At the PBEsol level, GaNi14Ta (space group P4/mmm) shows an electronic DOS in a window of about ±0.4 eV centered on the Fermi energy of 1.347 states/eV per atom, a degree of spin polarisation around EF of -36.39 % and a highest spin moment of any atom of 0.661 μ_B. According to PBEsol, a Mg-for-Ti substitution (Mg(Ti)) in CuMoTiZr (space group F-43m) (on 1 of 8 sublattice sites) has an electronic DOS in a window of about ±0.4 eV centered on the Fermi energy of 0.728 states/eV per atom. At the optB88-vdW level, a neutral Ge vacancy (V(Ge)) in Nb2Zr3Ge3 (space group P63/mcm) (periodic cell with 32 atoms) shows an electronic DOS in a window of about ±0.4 eV centered on the Fermi energy of 0.638 states/eV per atom. At the PBEsol level, V2MoFe (space group P4/mmm) shows an electronic DOS in a window of about ±0.4 eV centered on the Fermi energy of 0.869 states/eV per atom. At the PBEsol level, Ag6TeO8 (space group R-3) shows an electronic DOS in a window of about ±0.4 eV centered on the Fermi energy of 0.362 states/eV per atom. At the HSE06 level, a Sn-for-Si substitution (Sn(Si)) in A15 Nb3Si (space group Pm-3n) (on 1 of 8 sublattice sites) shows an electronic DOS in a window of about ±0.4 eV centered on the Fermi energy of 0.852 states/eV per atom. At the optB88-vdW level, a neutral Ti vacancy (V(Ti)) in Nb2TiAs (space group P1) (periodic cell with 32 atoms) shows an electronic DOS in a window of about ±0.4 eV centered on the Fermi energy of 0.871 states/eV per atom. According to r²SCAN+rVV10, a Cu-for-Pd substitution (Cu(Pd)) (site 2 of 4) in Sn2AgPd9 (space group P4/mmm) (on 1 of 18 sublattice sites) has an electronic DOS in a window of about ±0.4 eV centered on the Fermi energy of 0.628 states/eV per atom. At the N12 level, a neutral Ni interstitial in Sr2Pt4NiGa3 (space group P-4m2) (30-atom cell) shows an electronic DOS in a window of about ±0.4 eV centered on the Fermi energy of 0.548 states/eV per atom. At the LDA level, rock-salt TiN (space group Fm-3m) shows an electronic DOS in a window of about ±0.4 eV centered on the Fermi energy of 0.413 states/eV per atom. According to optPBE-vdW, Pd9TaCdMg (space group I4/mmm) has an electronic DOS in a window of about ±0.4 eV centered on the Fermi energy of 0.697 states/eV per atom. At the r²SCAN+D3(BJ) level, a neutral Nb-on-Zr antisite (next to 1 C and 5 N) in Zr5NbCN5 (space group P4/mmm) (48-atom cell) shows an electronic DOS in a window of about ±0.4 eV centered on the Fermi energy of 0.290 states/eV per atom. According to HSE06, a neutral Pt vacancy (V(Pt)) in GaNiPt2 (space group P4/mmm) (periodic cell with 32 atoms) has an electronic DOS in a window of about ±0.4 eV centered on the Fermi energy of 0.525 states/eV per atom. According to HSE06, a Cd-for-Ga substitution (Cd(Ga)) in SnAl3Ga2Ba5 (space group P-6m2) (with 25% cadmium) has an electronic DOS in a window of about ±0.4 eV centered on the Fermi energy of 0.303 states/eV per atom. According to PBEsol, Mg2Sc6CO (space group Fm-3m) has an electronic DOS in a window of about ±0.4 eV centered on the Fermi energy of 0.943 states/eV per atom. At the PBEsol level, a neutral Sc vacancy (next to 3 Ga and 4 Pd) in Sc4PdGa3 (space group Pmm2) (32-atom cell) shows an electronic DOS in a window of about ±0.4 eV centered on the Fermi energy of 0.794 states/eV per atom. According to PBEsol, a neutral Sn vacancy (V(Sn)) in CaLa2CSn (space group P4/mmm) (periodic cell with 30 atoms) has an electronic DOS in a window of about ±0.4 eV centered on the Fermi energy of 0.486 states/eV per atom. According to HSE12, a Te-for-Ni substitution (Te(Ni)) in rhombohedral NiLaO3 (with 7.14% tellurium) has an electronic DOS in a window of about ±0.4 eV centered on the Fermi energy of 0.058 states/eV per atom, a degree of spin polarisation around EF of 100 %, a total spin magnetic moment of the cell of 16 μ_B and a highest spin moment of any atom of 1.652 μ_B. At the BEEF-vdW level, a Fe-for-Al substitution (Fe(Al)) (next to 8 Al and 4 Ti) in Al5AgTi2 (space group P4/mmm) (on 1 of 20 sublattice sites) shows an electronic DOS in a window of about ±0.4 eV centered on the Fermi energy of 0.485 states/eV per atom, a degree of spin polarisation around EF of -7.87 %, a total spin magnetic moment of the cell of 2.097 μ_B and a highest spin moment of any atom of 2.150 μ_B. At the optB88-vdW level, NbTaTi2C4 (space group Pmm2) shows an electronic DOS in a window of about ±0.4 eV centered on the Fermi energy of 0.315 states/eV per atom. According to SCAN, AlCr3 (space group Pm-3n) has an electronic DOS in a window of about ±0.4 eV centered on the Fermi energy of 0.637 states/eV per atom. According to r2SCAN, Fe2Co19Pd9 (space group P321) (far pair) has an electronic DOS in a window of about ±0.4 eV centered on the Fermi energy of 0.833 states/eV per atom, a degree of spin polarisation around EF of -67.76 %, a total spin magnetic moment of the cell of 44.06 μ_B, a highest spin moment of any atom of 3.229 μ_B and a pair association energy (negative favors association) of -0.017 eV. At the optB88-vdW level, a neutral Ag interstitial (Ag(i)) in AgAu2 (space group I41/amd) (periodic cell with 24 atoms) shows an electronic DOS in a window of about ±0.4 eV centered on the Fermi energy of 0.281 states/eV per atom. According to revTPSS, an In-for-Au substitution (In(Au)) in AuFe4Ta (space group F-43m) (on 1 of 4 sublattice sites) has an electronic DOS in a window of about ±0.4 eV centered on the Fermi energy of 0.839 states/eV per atom, a degree of spin polarisation around EF of -20.57 %, a total spin magnetic moment of the cell of 27.56 μ_B and a highest spin moment of any atom of 1.934 μ_B. According to HSE06, a neutral Ni vacancy (V(Ni)) (site 3 of 4) in Ni9TiSb2 (space group P4/mmm) (periodic cell with 48 atoms) has an electronic DOS in a window of about ±0.4 eV centered on the Fermi energy of 0.412 states/eV per atom. At the PBEsol level, a neutral N vacancy (next to 3 Al) in In3Al3N4As2 (space group Cm) (36-atom cell) shows an electronic DOS in a window of about ±0.4 eV centered on the Fermi energy of 0.165 states/eV per atom. At the PBEsol level, a Sc-for-Y substitution (Sc(Y)) (14-fold site) in IrY4Mg3 (space group P4/mmm) (on 1 of 16 sublattice sites) shows an electronic DOS in a window of about ±0.4 eV centered on the Fermi energy of 0.834 states/eV per atom. At the HSE06 level, a neutral Te vacancy (V(Te)) (site 1 of 2) in Bi2La6AsTe3 (space group P-1) (periodic cell with 36 atoms) shows an electronic DOS in a window of about ±0.4 eV centered on the Fermi energy of 0.394 states/eV per atom. At the r²SCAN+SOC level, a Li-for-Ga substitution (Li(Ga)) (site 2 of 3) in SnGa4Zn3La2 (space group C222) (on 1 of 12 sublattice sites) shows an electronic DOS in a window of about ±0.4 eV centered on the Fermi energy of 0.296 states/eV per atom. At the PBEsol level, CoSiGe (space group F-43m) shows an electronic DOS in a window of about ±0.4 eV centered on the Fermi energy of 0.420 states/eV per atom and an energy of mixing ΔE_mix (reference states: CoSi2 and CoGe2, both in space group Fm-3m) of 46.35 meV atom⁻¹. At the PBEsol level, a neutral Cu vacancy (site 2 of 3) in ZrCu9Zn2 (space group C2/m) (36-atom cell) shows an electronic DOS in a window of about ±0.4 eV centered on the Fermi energy of 0.501 states/eV per atom. According to r2SCAN, a (100)-oriented surface of In3Ir (space group Pnma) (3.7 Å thin film) has an electronic DOS in a window of about ±0.4 eV centered on the Fermi energy of 0.448 states/eV per atom.